Calculated properties

SevenNet-l3i5 (machine-learned potential) predicts that a (101)-oriented Hf2WSi2 surface in P4/mbm (13.0 Å film) has a γ_surf of 2.32 J m⁻².